First-principles data

## MgAs2N4 (R-3)
HSE06 hybrid DFT results
computed least direct gap: 4.09 eV
computed band gap with spin-orbit coupling: 3.94 eV

## W4Si8O27 (P4)
HSE06 hybrid DFT results
computed least direct gap: 1.75 eV

## X2-scandium oxyorthosilicate (C2/c)
HSE06 hybrid DFT results
computed least direct gap: 6.43 eV

## thallium tungstate (C222_1)
r²SCAN+rVV10 results
computed least direct gap: 3.51 eV

## MgBeTe2 (Pna21)
HSE06 hybrid DFT results
computed least direct gap: 3.27 eV
computed band gap with spin-orbit coupling: 2.99 eV

## Na3TlCl4 (Pm-3m)
HSE06 hybrid DFT results
computed least direct gap: 2.97 eV
computed band gap with spin-orbit coupling: 2.20 eV

## Sr6Pb2O (Fm-3m)
r2SCAN meta-GGA results
computed least direct gap: 0.32 eV

## BiIn2Te4 (I4/m)
HSE06 hybrid DFT results
computed least direct gap: 1.27 eV

## VO2Cl (P4/n)
HSE06 hybrid DFT results
computed least direct gap: 2.85 eV

## Bi5Mo2O11Cl5 (P-1)
HSE06 hybrid DFT results
computed least direct gap: 3.04 eV
computed band gap with spin-orbit coupling: 2.69 eV

## MgZnSi2P4 (I-4)
HSE06 hybrid DFT results
computed least direct gap: 2.01 eV
density: 2.80 g/cm³
energy above competing phases: 13 meV/atom

## Cu2ZnGeO4 (C2/m)
HSE06 hybrid DFT results
computed least direct gap: 2.37 eV
computed band gap with spin-orbit coupling: 1.99 eV

## ilmenite-type TlSbO3 (R-3)
r²SCAN+rVV10 results
computed least direct gap: 2.96 eV

## calcite-type ytterbium borate
r2SCAN meta-GGA results
computed least direct gap: 0.72 eV

## K2Ba3Hf2O5ClF5 (P4/nmm)
HSE06 hybrid DFT results
computed least direct gap: 5.17 eV

## MoONH (P3m1)
HSE06 hybrid DFT results
computed least direct gap: 2.90 eV

## KCo2O4 (Pmmn)
r²SCAN+U results
computed least direct gap: 1.37 eV

## K8SiTe3F6 (Pm-3m)
HSE06 hybrid DFT results
computed least direct gap: 3.23 eV
computed band gap with spin-orbit coupling: 2.96 eV
density: 2.54 g/cm³
energy above competing phases: -3 meV/atom

## CaRuO4 (Pbcn)
HSE06 hybrid DFT results
computed least direct gap: 2.16 eV

## Ca9Y2O12 (Cmcm)
HSE06 hybrid DFT results
computed least direct gap: 5.42 eV
density: 3.79 g/cm³
energy above competing phases: 29 meV/atom

## NaGdAg8Cd2Sn4Se8S8 (C2)
HSE06 hybrid DFT results
computed least direct gap: 1.24 eV

## BaSrC3 (Cm)
HSE06 hybrid DFT results
computed least direct gap: 0.99 eV
computed band gap with spin-orbit coupling: 1.00 eV

## α-cesium molybdate (Pnma)
HSE06 hybrid DFT results
computed least direct gap: 6.17 eV
computed band gap with spin-orbit coupling: 6.17 eV

## Ra2Ba2O(O2)3 (P4/nmm)
HSE06 hybrid DFT results
computed least direct gap: 3.18 eV
computed band gap with spin-orbit coupling: 2.95 eV
density: 6.74 g/cm³
energy above competing phases: 22 meV/atom

## Mg2Sn3O8 (P4_332)
HSE06 hybrid DFT results
computed least direct gap: 4.30 eV
density: 5.37 g/cm³
energy above competing phases: 46 meV/atom

## K2W2O7 (P21/c)
r²SCANh results
computed least direct gap: 4.32 eV
density: 5.81 g/cm³
energy above competing phases: -21 meV/atom

## wolframite-type scandium tantalate (P2/c)
HSE06 hybrid DFT results
computed least direct gap: 5.83 eV
computed band gap with spin-orbit coupling: 5.82 eV
density: 6.91 g/cm³
energy above competing phases: -68 meV/atom

## CaSm4CdNi2O12 (P-1)
HSE06 hybrid DFT results
remark: 4f levels left out
computed least direct gap: 2.59 eV
computed band gap with spin-orbit coupling: 2.42 eV

## InGaTe2 (P-6m2)
HSE06 hybrid DFT results
computed least direct gap: 0.92 eV
computed band gap with spin-orbit coupling: 0.81 eV

## MgZnS2 (P3m1)
HSE06 hybrid DFT results
computed least direct gap: 3.32 eV

## Sr9Ti4O17 (I4/mmm)
HSE06 hybrid DFT results
computed least direct gap: 3.47 eV
computed band gap with spin-orbit coupling: 3.45 eV

## CaCdIn4Se4S4 (F-43m)
HSE06 hybrid DFT results
computed least direct gap: 1.66 eV